DFT results

crystal, space group, system, theory, remark, result
gas-phase dissociation PCl2(OSiMe3) → PCl2 + OSiMe3, -, -, B2GP-PLYP-D3(BJ)//ωB97X-D3(BJ), not checked against measurements, bond dissociation energy at 0 K 4.46 eV
wurtzite AlN, P63mc, interstitial W, r2SCAN, -, "distance from the W atom to its nearest neighbour, N (charge +1) 2.18 Å; distance from the W atom to its nearest neighbour, N (charge 0) 2.21 Å"
O-site vacancy in the amorphous phase of In2O3, -, "180-atom sample no. 3, Fermi level at the conduction band minimum, against ½O2", HSE06, a learned potential made the glass; not checked against measurements, formation energy at the most stable site (charge +2) 1.35 eV; formation energy at the most stable site (charge 0) 2.38 eV
an adlayer of CH3O on Si-terminated HfSi(210) (axes b < c < a), -, 1.07 nm² cell, rev-vdW-DF2, "the surface itself rearranges; lies above a mixture of thinner and denser layers in rev-vdW-DF2; may be far too high, as forms that rebuild the surface were set aside", work function (13.1 per nm²) 2.31 eV; mean Bader charge per adsorbate (13.1 per nm²) -0.79 e
two-atom system of uncharged Y and Xe in free space, -, "lowest electronic state found, relative to the separate atoms", scalar-relativistic CCSD(T), not checked against measurements, interaction energy (2.8 Å apart) 0.707 eV; interaction energy (3 Å apart) 0.391 eV; interaction energy (3.25 Å apart) 0.203 eV; interaction energy (3.5 Å apart) 0.110 eV; interaction energy (3.75 Å apart) 0.054 eV
otherwise clean Si(001)-2×1 with its in-plane lattice constant strained by +3.0%, -, "reaction SiH2* → SiH* + H* (decomposition of an adsorbed fragment; the group's H moves to a surface Si atom that is bonded to its site) bridging neighbouring atoms of two dimers in one row (Si and Si), 2.51 nm² cell", transition-state theory on r²SCAN+rVV10, "this method missed its lab check on barriers; a bare dimer is flat rather than buckled in some state; a state with two lone dangling bonds may have a lower, spin-polarized form; on this stretched face a flat dimer may be lower; the reference surface isn't in its lowest form", "log10 of the rate constant of crossing the barrier in s⁻¹ (from the start of the path, 400 °C) 6.6; log10 of the rate constant of crossing the barrier in s⁻¹ (from the start of the path, 600 °C) 8.1; log10 of the rate constant of crossing the barrier in s⁻¹ (from the start of the path, 800 °C) 9.1; log10 of the rate constant of crossing the barrier in s⁻¹ (from the start of the path, 1000 °C) 9.8"
SiHF3* on Rh(211), -, -, r²SCAN+rVV10//rev-vdW-DF2, "the same calculation in rev-vdW-DF2 missed its lab check; some starts fell apart, so it may be short-lived; the slab's lower magnetic state isn't used", "adsorption energy (negative if bound) -0.37 eV; formation energy (against HF(g), SiH4(g) and H2(g)) -4.53 eV"
β-ZrF4(100) with one added ZrF4 unit, -, "reaction Zr* + NH3(g) → Zr(NH3)* at the added Zr atom (originally bonded to 6 F), 1.54 nm² cell", ωB97M-V//r²SCAN+rVV10, not checked against measurements, reaction energy of the ligand's uptake -1.57 eV
the gas-phase dissociative electron attachment e⁻ + CHF2CH2 → CHF2CH + H⁻, -, "parent molecule: 2,2-difluoroethyl radical", PBE0-D3(BJ)//ωB97X-D3(BJ), not checked against measurements, thermochemical threshold energy at 0 K 4.04 eV
dissociation of TaF4(OH)⁻ into TaF3(OH) and F⁻ in the gas phase, -, -, ωB97M-V//ωB97X-D3(BJ), not checked against measurements, dissociation energy at 0 K 3.63 eV
polar Pca2₁ phase of ZrO2 with 6.25 cat.% Lu and 6.25 cat.% Ta, -, "stress-free, one quasi-random Zr28Lu2Ta2O64 cell", r2SCAN, not checked against measurements, lattice constant a 5.284 Å; lattice constant b 5.071 Å; lattice constant c 5.098 Å
H2PO4⁻ attack on a SiF3-OSi(OH)3 cluster representing SiO2 with Si–O bond rupture in aqueous medium, -, "3 further explicit waters, etchant at 1 mol/L, associative path", LC-ωPBE-D3(BJ)/SMD//B3LYP-D4, this method missed its lab check, "Gibbs energy barrier at 25 °C (largest rise from the reactants or any minimum reached first) 36.9 kJ/mol; log10 of the Eyring rate per bond in s⁻¹ (25 °C, 1 mol/L of etchant) 6.3"
AlMe2Cl adsorbed on β-Si3N4(0001) with 6.0 Si-H and 6.0 NH per nm², -, "coverage 0.67 per nm², intact", rev-vdW-DF2//r²SCAN+rVV10, "not checked against measurements; counts from the monomer, though the vapour can be largely dimers", adsorption energy (negative if bound) -1.02 eV
non-crystalline In–Ga–Zn oxide with [In]:[Ga]:[Zn] = 1:1:2, -, "11 O atoms (those within 4 Å of the defect) at an O vacancy (charge +2; the missing O was bonded to 3 In and 1 Zn; nearest metals In at 2.1 Å, In at 2.2 Å, Zn at 2.4 Å, In at 2.8 Å and Zn at 3.5 Å)", r2SCAN, "not checked against measurements; a learned potential made the glass; includes a lasting rearrangement of the glass; without the cell's charged background, about 0.2 eV higher per unit of positive charge", mean initial-state O 1s binding-energy shift (relative to the same atoms without the defect) -0.07 eV
coherently strained Co on Ag(100), -, -, r²SCAN+rVV10, "this method missed its lab check on wetting; the reference is hcp Co, though this method puts fcc lower", "energy per atom to add monolayer 1 from the unstrained bulk metal (negative if it wets) 1.26 eV; energy per atom to add monolayer 2 from the unstrained bulk metal -0.13 eV; energy per atom to add monolayer 3 from the unstrained bulk metal 0.20 eV; change in surface energy from the first monolayer, against the bulk metal 2.42 J/m²"
amorphous In-Ga oxide (In:Ga = 1:2), -, "O atom (bonded to 3 Ga at 1.86 to 1.94 Å), defect-free, quenched sample 2", r²SCAN with semicore states, such values missed their lab check; a learned potential made the glass, quadrupole coupling C_Q of ¹⁷O 5.28 MHz
polar orthorhombic hafnium oxide, "Pca21, no. 29", "La replacing Hf, in its lowest form at each charge", r2SCAN, not checked against measurements, "lowest principal value of the elastic dipole (positive if it expands the crystal) (charge -1, Fermi level at the valence band top) 16.3 eV; middle principal value of the elastic dipole (positive if it expands the crystal) (charge -1, Fermi level at the valence band top) 19.3 eV; highest principal value of the elastic dipole (positive if it expands the crystal) (charge -1, Fermi level at the valence band top) 25.6 eV"
zinc blende gallium phosphide, -, "O replacing P, net spin 0 μB at charge +1 and 1 μB at charge 0", HSE06, this level is far from its measurements, mass-weighted displacement ΔQ between the charge states (+1/0) 3.73 amu^½ Å; largest displacement of an atom between the charge states (+1/0) 0.42 Å
gas-phase dissociative ionization e⁻ + LaCl2(OMe) → LaCl(OMe)⁺ + Cl + 2 e⁻, -, -, ωB97M-V//ωB97X-D3(BJ), not checked against measurements, thermochemical threshold energy at 0 K 10.64 eV
H2O2 + Hf(OH)3(NHHf(OH)3) → Hf(OH)3(OOH) + Hf(OH)3(NH2) (in water), -, "undissociated molecules at 1 mol/L in pure water, no explicit solvent", DLPNO-CCSD(T)/CBS//B3LYP-D4 plus ωB97M-V/SMD solvation, checked against only a few measurements, Gibbs energy of reaction at 25 °C -73.4 kJ/mol
low-density a-InGaZnO4 model with ρ = 5.53 g·cm⁻³, -, "O atom (bonded to 2 In and 2 Ga; 3.18 Å from the defect) at an O vacancy holding one H (charge -1; as H on metal; the missing O was bonded to 2 In and 1 Zn; nearest metals In at 2.0 Å, In at 2.1 Å, Zn at 2.7 Å, Zn at 3.5 Å and In at 3.6 Å)", HSE06 on r²SCAN geometries, "such values missed their lab check; a learned potential made the glass; it may ionize in a larger cell; metals trap two of the electrons, and in HSE06 such forms are almost never as stable as charge +1", quadrupole coupling C_Q of ¹⁷O 1.76 MHz
SiH3N(CH3)2 adsorbed on Co/Si-terminated CoSi(100) precovered with 1.3 iPr-amd per nm², -, "1.56 nm² cell, iPr-amd: N,N'-diisopropylacetamidinate", r²SCAN+rVV10//rev-vdW-DF2, the same calculation in rev-vdW-DF2 missed its lab check on clean surfaces; it may split as it lands; the slab's lower magnetic state isn't used, adsorption energy (negative if bound) -1.44 eV
a free-standing (110) film of 7 cation layers cut from polar orthorhombic (Pca21) ZrO2, -, "polar axis c, bare", r²SCAN+rVV10, not checked against measurements, effective coordination number in cation layer 1 (counted from the face with the higher vacuum level) 4.4; effective coordination number in cation layer 2 (counted from the face with the higher vacuum level) 6.6; effective coordination number in cation layer 3 (counted from the face with the higher vacuum level) 6.7; effective coordination number in cation layer 4 (counted from the face with the higher vacuum level) 6.7; effective coordination number in cation layer 5 (counted from the face with the higher vacuum level) 6.8; effective coordination number in cation layer 6 (counted from the face with the higher vacuum level) 6.6
the gas-phase ligand exchange MoO2Cl2 + AlH(CH3)2 → MoH(O)2Cl + Al(CH3)2Cl, -, -, PW6B95-D3(BJ)//ωB97X-D3(BJ), not checked against measurements; the saddle lies below the separated products, "activation enthalpy at 298 K (from separated reactants, singlet path) -86.4 kJ/mol"
gaseous CHFBr, -, name: bromofluoromethyl radical, ωB97X-D3(BJ), -, Hirshfeld charge on the C atom 0.00 e; Hirshfeld charge on the H atom 0.07 e; Hirshfeld charge on the F atom -0.07 e; Hirshfeld charge on the Br atom 0.00 e; Hirshfeld spin population on the C atom 0.68; Hirshfeld spin population on the H atom 0.05
interstitial hydrogen in amorphous indium gallium zinc oxide (In:Ga:Zn = 2:1:2), -, "161-atom sample no. 4, Fermi level at the conduction band minimum, against ½H2", HSE06, a learned potential made the glass; not checked against measurements; includes a lasting rearrangement of the glass, "formation energy at the most stable site (charge -1, as a hydroxyl beside two trapped electrons) 0.09 eV"
tetragonal (P42/nmc) ZrO2 co-doped with 3.12 at.% La and 3.12 at.% Ta (cation basis), -, "stress-free, one quasi-random Zr30LaTaO64 cell", HSE06, the same calculation in r2SCAN+rVV10 missed its lab check, mean static permittivity (at fixed strain) 60.7; lowest principal static permittivity (at fixed strain) 19.3; middle principal static permittivity (at fixed strain) 74.1; highest principal static permittivity (at fixed strain) 88.8
two-atom system of uncharged P and Rh in free space, -, "lowest electronic state found, relative to the separate atoms", scalar-relativistic CCSD(T), not checked against measurements, interaction energy (0.2 Å apart) 12000.7 eV; interaction energy (0.25 Å apart) 7357.3 eV; interaction energy (0.3 Å apart) 4853.0 eV; interaction energy (0.35 Å apart) 3383.0 eV; interaction energy (0.4 Å apart) 2387.5 eV; interaction energy (0.45 Å apart) 1703.6 eV
MoO2(NH3)* → MoO(NH3)* + O* on the Mo/N-terminated β-Mo2N(001) surface, -, -, optB88-vdW//rev-vdW-DF2, this method puts whole depositions too far uphill, reaction energy (each species adsorbed separately) 1.14 eV
MoF6 on the Si-terminated (110) surface of Mo5Si3, -, -, rev-vdW-DF2, this method missed its lab check on binding energies, harmonic free energy of adsorption at 10 Pa (200 °C) -0.39 eV; harmonic free energy of adsorption at 10 Pa (300 °C) -0.17 eV; harmonic free energy of adsorption at 10 Pa (400 °C) 0.06 eV
rock salt magnesium oxide, -, "vacant Mg site, charge +2, spin 2, about D4h symmetry, nucleus: O with 5 Mg at 2.13 to 2.25 Å, with the most spin, mean of 4 alike", r²SCAN on HSE06 geometries, "HSE06, which gave the structure, may spread the hole too far", quadrupole coupling eQVzz/h of ¹⁷O -10.8 MHz; net spin on the atom (in its Voronoi cell) 0.626 electrons
bare CoSi2(111) slab whose topmost trilayer is Si–Co–Si, -, "C atom (bonded to 2 C and N) of intact adsorbed aniline, coverage 0.91 per nm²", r²SCAN ΔSCF on r²SCAN+rVV10 geometries, "its lab check passed, but had no case like this", "core-level C 1s binding energy (from the Fermi level, calibrated to one measured line) 285.78 eV"